cubic copper [Fm3̄m, No. 225], cleavage along a (100) plane doped with Mg at Cu sites, 3.92 Mg per nm² or 1 per 4 primitive cells of the plane, neutral cell, cut between atomic planes 1.79 Å apart / r2SCAN (remark: this method missed its lab check) / change in relaxed work of separation per Mg atom (bulk-to-surface segregation energy, negative if embrittling) -0.71 eV / relative change in relaxed cleavage energy compared with the pristine crystal -12.8 %